Calculated properties

Calculations on Nb6AgBi (space group P4/nmm) with DFT-r2SCAN yield a density of 9.21 g/cm³, an energy above competing phases of 56 meV/atom, a cohesive energy of 5.44 eV/atom and a states at Fermi level of 0.74 per eV per atom. Calculations on interstitial Ag in Mg3HgSe4 (space group P-43m) with r²SCAN+rVV10 yield a volume that one added Ag atom takes up of 22.1 Å³ and a change of the cell's net moment with one Ag atom added of 0.00 μB. Calculations on Sc10RuRhPd6CuHg (space group P4/nmm) with DFT-r2SCAN yield a density of 7.24 g/cm³, an energy above competing phases of 17 meV/atom, a cohesive energy of 4.84 eV/atom and a states at Fermi level of 0.54 per eV per atom. With r²SCAN+rVV10, we obtain for PbTiSnO6 (space group P2_1/c) an energy of formation of -2.10 eV per atom. With r²SCAN+rVV10, we obtain for a (0001) slab of Bi4TeSe4S (space group R-3m) a surface energy of 0.15 J/m². Calculations on Ta8Mo4AsSe23 (space group Cm) with r²SCAN+rVV10 (remark: the magnetic order is undecided) yield a net moment of 0.02 μB per atom. Calculations on the (11-22) surface of La5Ge3 (space group P63/mcm) with r²SCAN+rVV10 yield a surface energy of 0.98 J/m². With DFT-HSE06, we obtain for Sr11Sb4Te5 (space group Cc) a calculated least direct gap of 2.09 eV and a calculated band gap with spin-orbit coupling of 1.89 eV. With r²SCANh, we obtain for LiNb6O12 (space group C2/c) a volume of 11.2 Å³ per atom. Calculations on SrBi4Ti4O15 (space group Cmc21) with DFT-r2SCAN yield a shear modulus of 56 GPa and a Young's modulus of 139 GPa. With DFT-r2SCAN, we obtain for CaIr (space group P63/mmc) a net moment of 0.00 μB per atom. Calculations on Mn5C2 (space group C2/c) with DFT-r2SCAN yield a density of 6.85 g/cm³, a cohesive energy of 4.48 eV/atom and a states at Fermi level of 0.369 per eV per atom. Experimentally, it has a density of 7.36 g/cm³ (X-ray). Calculations on RbSr3Cu11AuO16 (space group Imm2) with r²SCANh yield a calculated band gap of 0.76 eV. With QSGW with the vertex, we obtain for GeS2 (space group P-3m1) a band gap by QSGW with the vertex of 1.93 eV and a least direct gap by QSGW with the vertex of 2.42 eV. Experiment gives GeS2 (phase not stated) a band gap of 3.4 eV. Calculations on RbSn30MoSe32 (space group P1) with r²SCAN+rVV10 yield a volume of 27.2 Å³ per atom. With TASK, we obtain for Fe2TaGa (space group Fm-3m) a calculated excess of the least direct gap over the band gap in TASK of 0.04 eV.